ordered Cd₀.₅Hg₀.₅Te₀.₅S₀.₅ [Cc, no. 9] by HSE06 -> energy of mixing from CdHgS2 and CdHgTe2 in the I-42d structure 19.73 meV/atom